Mg₄Al₆O₁₂S (#217), same cell size and shape as Cd₄Al₆O₁₂S; DFT (r2SCAN) (remark: doubtful); hole mass (harmonic mean over directions) 8.117 m_e
TiTaSi₄ (#38); DFT (LDA); volume 14.0 Å³/atom
BiSb₅Te₉, two-dimensional (2D) nanosheet; DFT-PBE; electron affinity 4.40 eV
half-Heusler ZrPtGe, same cell size and shape as TiPtGe; DFT-PBE (remark: without LO-TO splitting); highest zone-center phonon 247 cm-1
Sr₄AlVO₈ (#12); DFT (r2SCAN) (remark: doubtful); hole mass (harmonic mean over directions) 3.541 m_e
ZrCrN₂ (#123), biaxial ε_∥ = +2.25%, (001) plane; DFT (LDA); volume 10.7 Å³/atom
Ga₂TeSe (#187), +1.6% uniaxial deformation along [11̄00]; PBE+D3(BJ); lattice constant a 3.978 Å; lattice constant c 16.19 Å; density 5.228 g/cm³; mean distance to the nearest neighbour 2.515 Å; shortest distance from Te to its first shell of neighbours 2.644 Å; longest distance from Te to its first shell of neighbours 2.652 Å
Sr₂GeMnO₆ (#164); CHGNet 0.3.0 (machine-learned potential) (remark: not the ground state); elastic constant C11 155.7 GPa; elastic constant C12 65.19 GPa; elastic constant C13 42.57 GPa; elastic constant C33 229.7 GPa; elastic constant C44 -1.79 GPa
CoIr₂ (#164); DFT (r2SCAN); magnetic moment 0.61 μB/atom
BiFeO3 (P4mm); PW91 (remark: not the ground state); density of states within about 0.2 eV of the Fermi level 0.170 states/eV per atom; spin polarisation near the Fermi level -15.58 %; largest spin moment on one atom 3.890 μB [experiment: BiFeO3 (R3c): ordered moment = 3.8 μB (for Fe, approximate)]
Mg₂ZnO₃ (#164), +0.8% uniaxial deformation along [0001]; DFT (r2SCAN) (remark: without LO-TO splitting); highest zone-center phonon 632 cm-1
SnPbGe₂ (#115); RPBE (remark: without LO-TO splitting); highest zone-center phonon 196 cm-1